Calculated properties

We ran transition-state theory on r2SCAN+rVV10 on the reaction butanal → C4H7O* + H* (by C-H scission) on bare Mo(110) (1.12 nm² cell, gas at 10 Pa) (remark: this method missed its lab check on sticking probabilities; assumes that the H is carried off) and found that its log10 of the net rate per site in s⁻¹, ignoring competing reactions (150 °C) is 4.5, its log10 of the net rate per site in s⁻¹, ignoring competing reactions (250 °C) is 4.4, its log10 of the net rate per site in s⁻¹, ignoring competing reactions (350 °C) is 4.4 and its log10 of the net rate per site in s⁻¹, ignoring competing reactions (450 °C) is 4.4.

We ran transition-state theory on r2SCAN+rVV10 on the reaction O-H* + Ta(NMe2)5 → O-Ta(NMe2)4* + HNMe2 (Ta(NMe2)5 = pentakis(dimethylamido)tantalum) at a full inhibitor layer of bis(dimethylamino)dimethylsilane (bound by SiMe2(NMe2)2 + H* → SiC4H12N* + C2H7N; 2.1 per nm²) on amorphous SiO2 with 4.1 OH/nm² (1.45 nm² cell, gas at 10 Pa) (remark: not checked against measurements; an unconfirmed saddle; one patch of a glass that a learned potential made; the slab has a lower form; with estimated vibrations) and found that its log10 of the net rate per site in s⁻¹, ignoring competing reactions (150 °C) is -11.9, its log10 of the net rate per site in s⁻¹, ignoring competing reactions (250 °C) is -10.7 and its log10 of the net rate per site in s⁻¹, ignoring competing reactions (350 °C) is -9.9.

We ran transition-state theory on rev-vdW-DF2//r2SCAN+rVV10 on the reaction [C5H7O2]* + MoCp2H2 → H* + [C5H7O2]MoH(C5H5)2* (MoCp2H2 = bis(cyclopentadienyl)dihydridomolybdenum) at a full inhibitor layer of acetylacetone (enol) (bound by Hacac → C5H7O2* + ½ H2; 3.4 per nm²), less one molecule per cell, on clean (100)-oriented TiN surface (1.78 nm² cell, gas at 10 Pa) (remark: not checked against measurements; a spectator ligand has slipped on or left its metal; from a constrained structure, not a true saddle; the constraint may raise the top; the product can fall back, so it assumes a further step that takes 1 s; with estimated vibrations) and found that its log10 of the net rate per site in s⁻¹, ignoring competing reactions (150 °C) is -44.8, its log10 of the net rate per site in s⁻¹, ignoring competing reactions (250 °C) is -38.9 and its log10 of the net rate per site in s⁻¹, ignoring competing reactions (350 °C) is -34.9.

When the reaction O-H* + Ru(tmm)(CO)3 → O-Ru(CO)3(tmm·H)* (Ru(tmm)(CO)3 = tricarbonyl(trimethylenemethane)ruthenium) at a full inhibitor layer of 3-hexyne (bound by hexyne + H* → C6H11*; 2.7 per nm²), less one molecule per cell, on amorphous MoO3 slab with a surface OH density of 4.1 per nm², modeling the native oxide on molybdenum (1.46 nm² cell, gas at 10 Pa) is calculated with transition-state theory on rev-vdW-DF2//r2SCAN+rVV10 (remark: not checked against measurements; a surface atom is drawn up, over an unknown barrier; an unconfirmed saddle; one patch of a glass that a learned potential made; the product can fall back, so it assumes a further step that takes 1 s; with estimated vibrations), the log10 of the net rate per site in s⁻¹, ignoring competing reactions (150 °C) is -12.3, the log10 of the net rate per site in s⁻¹, ignoring competing reactions (250 °C) is -12.0 and the log10 of the net rate per site in s⁻¹, ignoring competing reactions (350 °C) is -12.2.

When the reaction Hf(NO3)4 → Hf(NO3)3* + NO3* on amorphous HfO2 with 6.7 OH/nm² (1.19 nm² cell, gas at 10 Pa) is calculated with transition-state theory on ωB97M-V//r2SCAN+rVV10 (remark: r2SCAN+rVV10 missed its lab check on sticking probabilities; a higher saddle may lie on the way; a lower, reacted state exists; one patch of a glass that a learned potential made; the product can fall back, so it assumes a further step that takes 1 s), the log10 of the net rate per site in s⁻¹, ignoring competing reactions (150 °C) is 3.9, the log10 of the net rate per site in s⁻¹, ignoring competing reactions (250 °C) is 3.5, the log10 of the net rate per site in s⁻¹, ignoring competing reactions (350 °C) is 3.1 and the log10 of the net rate per site in s⁻¹, ignoring competing reactions (450 °C) is 2.7.

We ran transition-state theory on rev-vdW-DF2//r2SCAN+rVV10 on the reaction aniline → NHPh* + H* (by N-H scission, with the H going to the surface's O) on O-precovered W(110) (θ = 0.5 ML, threefold hollows, 2×1 structure) (1.13 nm² cell, gas at 10 Pa) (remark: this method missed its lab check on sticking probabilities; the product can fall back, so it assumes a further step that takes 1 s; with estimated vibrations) and found that its log10 of the net rate per site in s⁻¹, ignoring competing reactions (150 °C) is -7.5, its log10 of the net rate per site in s⁻¹, ignoring competing reactions (250 °C) is -8.8, its log10 of the net rate per site in s⁻¹, ignoring competing reactions (350 °C) is -9.7 and its log10 of the net rate per site in s⁻¹, ignoring competing reactions (450 °C) is -10.3.

We ran transition-state theory on optB88-vdW//r2SCAN+rVV10 on the reaction C2H5S* + H2O → EtSH + OH* at a full inhibitor layer of ethanethiol (bound by EtSH → C2H5S* + ½ H2; 6.1 per nm²) on pristine Cu(111) (1.48 nm² cell, gas at 10 Pa) (remark: r2SCAN+rVV10 missed its lab check on layers' densities and losses; a lower path may exist) and found that its log10 of the net rate per site in s⁻¹, ignoring competing reactions (150 °C) is -13.8, its log10 of the net rate per site in s⁻¹, ignoring competing reactions (250 °C) is -10.2, its log10 of the net rate per site in s⁻¹, ignoring competing reactions (350 °C) is -7.7 and its log10 of the net rate per site in s⁻¹, ignoring competing reactions (450 °C) is -5.9.

When the reaction N-H* + SiH3(NSi2H6) → N-SiH2(NSi2H6)* + H2 on amorphous Si3N4 surface with 4.3 NH2 nm⁻² and 4.3 NH nm⁻² (1.16 nm² cell, gas at 10 Pa) is calculated with transition-state theory on r2SCAN+rVV10 (remark: this method missed its lab check on sticking probabilities; a lower path may exist; an unconfirmed saddle; its edge-sharing tetrahedra may be unusually reactive; one patch of a glass that a learned potential made; the slab has a lower form; with estimated vibrations), the log10 of the net rate per site in s⁻¹, ignoring competing reactions (150 °C) is -4.6, the log10 of the net rate per site in s⁻¹, ignoring competing reactions (250 °C) is -4.0, the log10 of the net rate per site in s⁻¹, ignoring competing reactions (350 °C) is -3.5 and the log10 of the net rate per site in s⁻¹, ignoring competing reactions (450 °C) is -3.2.

We ran transition-state theory on r2SCAN+rVV10 on the reaction SiMe3(NMe2) → SiC5H15N(H)* (in which the surface's O-H bond parts, with what it took from the surface in brackets; SiMe3(NMe2) = (dimethylamino)trimethylsilane) on amorphous TiO2 with 4.1 OH per nm² (1.46 nm² cell, gas at 10 Pa) (remark: this method missed its lab check on sticking probabilities; no saddle was found; one patch of a glass that a learned potential made; the product can fall back, so it assumes a further step that takes 1 s) and found that its log10 of the net rate per site in s⁻¹, ignoring competing reactions (150 °C) is 1.9, its log10 of the net rate per site in s⁻¹, ignoring competing reactions (250 °C) is -1.2, its log10 of the net rate per site in s⁻¹, ignoring competing reactions (350 °C) is -3.4 and its log10 of the net rate per site in s⁻¹, ignoring competing reactions (450 °C) is -4.9.

When the reaction [C4H9S]* + Ru(cymene)(chd) → [C4H9S]Ru(cymene)* + chd (Ru(cymene)(chd) = (1,3-cyclohexadiene)(p-cymene)ruthenium) at a full inhibitor layer of butanethiol (bound by BuSH → C4H9S* + ½ H2; 5.7 per nm²) on pristine Ru(0001) (1.57 nm² cell, gas at 10 Pa) is calculated with transition-state theory on optB88-vdW//r2SCAN+rVV10 (remark: not checked against measurements; from a constrained structure, not a true saddle; the final products' energy is unknown; with estimated vibrations), the log10 of the net rate per site in s⁻¹, ignoring competing reactions (150 °C) is -87.9, the log10 of the net rate per site in s⁻¹, ignoring competing reactions (250 °C) is -71.7 and the log10 of the net rate per site in s⁻¹, ignoring competing reactions (350 °C) is -60.6.

We ran transition-state theory on optB88-vdW//r2SCAN+rVV10 on the reaction MoO2Cl2 → MoOCl2* + O* on bare CoSi2(111) slab with a Si-Co-Si top trilayer (1.10 nm² cell, gas at 10 Pa) (remark: r2SCAN+rVV10 missed its lab check on sticking probabilities; a higher saddle may lie on the way; other bonds change too; the adsorbed molecule has a nearly broken bond; the product can fall back, so it assumes a further step that takes 1 s; with estimated vibrations) and found that its log10 of the net rate per site in s⁻¹, ignoring competing reactions (150 °C) is -6.5, its log10 of the net rate per site in s⁻¹, ignoring competing reactions (250 °C) is -5.3, its log10 of the net rate per site in s⁻¹, ignoring competing reactions (350 °C) is -4.5 and its log10 of the net rate per site in s⁻¹, ignoring competing reactions (450 °C) is -3.9.

When the reaction O-[C3H7Cl2Si]* + MoCl5 → O-MoCl4* + [C3H7Cl2Si]Cl at a full inhibitor layer of trichloro(propyl)silane (bound by Si(nPr)Cl3 + H* → SiC3H7Cl2* + HCl; 2.7 per nm²), less one molecule per cell, on amorphous Al2O3 with 7.2 OH/nm² (1.11 nm² cell, gas at 10 Pa) is calculated with transition-state theory on optB88-vdW//r2SCAN+rVV10 (remark: not checked against measurements; an unconfirmed saddle; one patch of a glass that a learned potential made; the slab has a lower form; with estimated vibrations), the log10 of the net rate per site in s⁻¹, ignoring competing reactions (250 °C) is -3.1, the log10 of the net rate per site in s⁻¹, ignoring competing reactions (400 °C) is -2.6 and the log10 of the net rate per site in s⁻¹, ignoring competing reactions (550 °C) is -2.3.

We ran transition-state theory on ωB97M-V//r2SCAN+rVV10 on the reaction [C2H5O]* + Hf(NMe2)4 → NMe2* + [C2H5O]Hf(NMe2)3 (Hf(NMe2)4 = tetrakis(dimethylamido)hafnium) at a full inhibitor layer of ethanol (bound by EtOH + OH* → C2H5O* + H2O; 4.7 per nm²) on amorphous Ta2O5 with 4.7 OH/nm² (1.27 nm² cell, gas at 10 Pa) (remark: not checked against measurements; from a constrained structure, not a true saddle; in the adsorbed product the ligand only bridges to the surface; one patch of a glass that a learned potential made; the products lie above the transition state; the slab has a lower form; with estimated vibrations) and found that its log10 of the net rate per site in s⁻¹, ignoring competing reactions (150 °C) is -1.2, its log10 of the net rate per site in s⁻¹, ignoring competing reactions (250 °C) is -2.2 and its log10 of the net rate per site in s⁻¹, ignoring competing reactions (350 °C) is -3.0.

When the reaction O-[C4H12NSi]* + MoCl5 → O-MoCl4* + [C4H12NSi]Cl at a full inhibitor layer of bis(dimethylamino)dimethylsilane (bound by SiMe2(NMe2)2 + H* → SiC4H12N* + C2H7N; 1.9 per nm²) on amorphous-like RuO2 layer on Ru(0001) with 3.8 surface OH per nm² (modelling Ru's native oxide) (1.57 nm² cell, gas at 10 Pa) is calculated with transition-state theory on optB88-vdW//r2SCAN+rVV10 (remark: not checked against measurements; a structure isn't fully relaxed; an upper limit; from a constrained structure, not a true saddle; its electronic state is in doubt; one patch of a glass that a learned potential made; the adsorbed precursor is ionized, so this holds only at about one per cell; the final products' energy is unknown; the true top may be higher; with estimated vibrations), the log10 of the net rate per site in s⁻¹, ignoring competing reactions (250 °C) is -18.6, the log10 of the net rate per site in s⁻¹, ignoring competing reactions (400 °C) is -14.9 and the log10 of the net rate per site in s⁻¹, ignoring competing reactions (550 °C) is -12.5.

When the reaction Ru(tmm)(CO)3 → Ru(tmm)(CO)2* + CO (Ru(tmm)(CO)3 = tricarbonyl(trimethylenemethane)ruthenium) at a full inhibitor layer of butanal (bound by butanal + H* → C4H9O*; 3.0 per nm²), less one molecule per cell, on hydroxylated monoclinic ZrO2(-111) with 4.5 bridging OH nm⁻² (1.33 nm² cell, gas at 10 Pa) is calculated with transition-state theory on optB88-vdW//r2SCAN+rVV10 (remark: not checked against measurements; with estimated vibrations), the log10 of the net rate per site in s⁻¹, ignoring competing reactions (150 °C) is -10.2, the log10 of the net rate per site in s⁻¹, ignoring competing reactions (250 °C) is -8.5 and the log10 of the net rate per site in s⁻¹, ignoring competing reactions (350 °C) is -7.3.

When the reaction Ru(tmm)(CO)3 → Ru(tmm)(CO)2* + CO* (Ru(tmm)(CO)3 = tricarbonyl(trimethylenemethane)ruthenium) on pristine Pt(111) (1.07 nm² cell, gas at 10 Pa) is calculated with transition-state theory on optB88-vdW//r2SCAN+rVV10 (remark: r2SCAN+rVV10 missed its lab check on sticking probabilities; its electronic state is in doubt; the adsorbed molecule has a nearly broken bond; the product can fall back, so it assumes a further step that takes 1 s), the log10 of the net rate per site in s⁻¹, ignoring competing reactions (150 °C) is 0.4, the log10 of the net rate per site in s⁻¹, ignoring competing reactions (250 °C) is 0.7, the log10 of the net rate per site in s⁻¹, ignoring competing reactions (350 °C) is 0.9 and the log10 of the net rate per site in s⁻¹, ignoring competing reactions (450 °C) is 1.0.